Calculated properties

BF3 adsorbed on bare rutile TiO2(110) (coverage 0.87 per nm², intact) was studied in HSE06-D3//r2SCAN+rVV10 (remark: not checked against measurements; depends on the slab's thickness; at best metastable, as a reacted form is lower in r2SCAN+rVV10), where its adsorption energy E_ads (negative = exothermic) equals -0.99 eV.

Within RPBE-D3//r2SCAN+rVV10, fluorinated m-HfO2(-111) (18.3 F/nm²) with adsorbed H2Se (molecular adsorbate, areal density 0.76 nm⁻²) (remark: not checked against measurements; the surface is metastable, as it has a lower form; a bond of the surface opens) is found to have an adsorption energy E_ads (negative = exothermic) of -0.38 eV.